First-principles data

Zr₂ZnAl (I4/mmm) | DFT-r2SCAN | density of states within about 0.2 eV of the Fermi energy: 0.723 states/eV per atom | average vF: 3.975 10⁵ m/s | direction-averaged Drude plasma frequency: 4.083 eV | Drude plasma frequency for light polarized in the basal plane: 4.683 eV | direction-averaged ρλ: 12.26 10⁻¹⁶ Ω m² | ρ0λ within the basal plane: 9.573 10⁻¹⁶ Ω m²
MoN (molybdenum mononitride) (P6₃/mmc), (112̄0) biaxial strain, ε = +1.2% | r2SCAN+SOC | density of states within about 0.2 eV of the Fermi energy: 0.362 states/eV per atom | E_strained − E_unstrained: 6.929 meV/atom | mean in-plane stress (negative in compression): 9.101 GPa
Au₃Ag₄ (Immm), +3.6% [010] uniaxial strain | r2SCAN+SOC | density of states within about 0.2 eV of the Fermi energy: 0.238 states/eV per atom | E_strained − E_unstrained: 4.221 meV/atom | stress along the uniaxial loading direction (positive for tension): 2.238 GPa
HfZr₂VN₄ (Pmmm) | DFT-PBEsol | density of states within about 0.2 eV of the Fermi energy: 0.444 states/eV per atom | spin polarization around the Fermi energy: 17.57 % | modulus of rigidity (Hill average): 153.8 GPa | modulus of elasticity (Hill average): 384.2 GPa | largest atomic spin magnetic moment: 0.965 Bohr magnetons | νH: 0.249
LaPdNiP₂ (I4̄m2) | DFT (LDA) | density of states within about 0.2 eV of the Fermi energy: 0.343 states/eV per atom
AgNi₄Zn₅ (P4/mmm) | DFT-PBEsol | density of states within about 0.2 eV of the Fermi energy: 0.350 states/eV per atom | modulus of rigidity (Hill average): 60.16 GPa | modulus of elasticity (Hill average): 159.8 GPa | C11: 235.4 GPa | C12: 94.44 GPa | C13: 139.1 GPa
Pt₃ZnGa₂ (P4/mmm) | DFT (LDA) | density of states within about 0.2 eV of the Fermi energy: 0.305 states/eV per atom
PdAuIn₂ (P4/mmm) | DFT (LDA) | density of states within about 0.2 eV of the Fermi energy: 0.276 states/eV per atom | average vF: 10.06 10⁵ m/s